DFT results

Task: estimate the PBE+U result for trigonal Cu2O4SnZn [P-3m1] (-2.4% equibiaxial strain in (0001)) (remark: doubtful: the smearing may have much effect on the result).
Answer: density of states within about 0.2 eV of the Fermi energy 0.577 states/eV per atom and maximum spin magnetic moment on a single atom 0.000 μ_B

Q: What does PET-OMat-S (machine-learned potential) give for rhombohedral Ga4InP2Sb3 [R3m] (under biaxial strain of +1.5% in the (0001) plane, other dimensions fixed)?
A: The energy difference ΔE with respect to the unstrained lattice is 4.757 meV atom⁻¹ and the direction-averaged in-plane stress σ_ip (positive for tension) is 1.765 GPa.